* beta-Ga2O3, defect pair of an iron-for-gallium substitution and a zinc-for-gallium substitution, charge +2, spin 3, on the Ga site with 4 O at a mean 1.84 Å and the Ga site with 6 O at a mean 2.00 Å, about C1 symmetry, nucleus: O with 2 Ga at 1.90 to 2.03 Å and 1 Zn at 1.98 Å, 3.63 Å from the atom with the most spin: r²SCAN on HSE06 geometries (remark: the ground state is unsure) electric quadrupole interaction constant eQV_zz/h of O-17 -6.91 MHz, Voronoi atomic spin population ρ 0.596 electrons
* aqueous [Mg(C4H5O6)(H2O)5]⁺, octahedral, singlet, ligand bound by 1 carboxyl O, protonated at alcohol O ×2 and carboxyl O; ligand, in any protonation state: L-tartrate: B3LYP-D4/C-PCM with 12 explicit outer waters ⟨r(Mg–O_carboxyl)⟩ 2.075 angstrom, mean Mg–O(water) bond distance 2.112 angstrom, H-bond count with outer waters (solute as donor) 9, H-bond count with outer waters (solute as acceptor) 7
* Si, defect pair of substitutional antimony and interstitial carbon, spin magnetic moments of 0 and 1 μB in charge states +1 and 0, respectively: DD-r²SCAN (remark: such values missed their lab check) vertical luminescence energy for conduction-band electron capture, initial defect charge +1 0.45 eV, vertical excitation energy from the defect level to the CBM, initial charge state 0 0.74 eV, vertical optical emission energy, defect to valence band, charge 0 before capture 0.41 eV, vertical photoionization energy for hole emission from charge state +1 0.70 eV
* InP, defect pair of an oxygen-for-phosphorus substitution and a silicon-for-indium substitution, defect charge of +2: r2SCAN mean QTAIM charge q(P) of 2 atoms 2.7 Å from the centre of the defect -1.04 e, net atomic charge from Bader analysis for one P atom 2.8 Å from the center of the defect -1.00 e, net atomic charge from Bader analysis for one In atom 2.9 Å from the center of the defect 1.01 e, mean QTAIM charge q(In) of 2 atoms 3.9 Å from the centre of the defect 0.81 e, mean QTAIM charge q(In) of 2 atoms 4.0 Å from the centre of the defect 0.82 e, mean QTAIM charge q(P) of 2 atoms 4.2 Å from the centre of the defect -0.81 e
* Si4O5N2 in non-crystalline form, reaction Si-O + HBr → Si-Br + H-O of one molecule with one Si-O bond, at one 1.64 Å bond selected for low transition-state and product energies, attacked Si coordinated by 3 O and 1 N, leaving O by 2 Si, Si–O–Si angle 94°: r²SCAN+rVV10 (remark: not checked against measurements; a learned potential made the glass) energy of the molecular precursor state relative to the gas-phase molecule plus the empty glass -0.43 eV
* polar orthorhombic (Pca21) Hf0.5Zr0.5O2 with Sr on 3.12% of the cation sites and compensating vacancies on 1.56% of the O sites, biaxially strained (-2%) (001) film, single Zr16Hf15SrO63 SQS, coherent polarization reversal through the tetragonal structure: LDA (remark: the same calculation in r2SCAN+rVV10 missed its lab check; real films switch at far lower fields) E_c,int from the path's maximum slope, forward direction 9.6 MV/cm, backward intrinsic coercive field (maximum-slope estimate from the switching path) 5.5 MV/cm
* reaction hfac* → CF3CCHC(CF3)O* + O* on Al/Cu-terminated θ-CuAl2(101), hfac: hexafluoroacetylacetonate: harmonic transition-state theory on r²SCAN+rVV10//rev-vdW-DF2 (remark: the same calculation in rev-vdW-DF2 missed its lab check on barriers; further bonds break past the saddle) log10(k_rev/s⁻¹) at 300 °C, per site at unit coverages -3.6
* β-Si3N4, defect pair of a boron-for-silicon substitution and a carbon-for-silicon substitution, overall spin moment 2 μB when the defect charge is +1, 1 μB when it is 0, metastable arrangement when it is 0: DD-r²SCAN donor level (+1/0) above E_v 1.41 eV, donor level (+1/0) below E_c 5.54 eV